compound	symmetry	system	theory	work function [eV]
In<sub>4</sub>AgRh<sub>5</sub>	P4/mmm	(101) slab, 6.2 Å thick	HSE06	3.91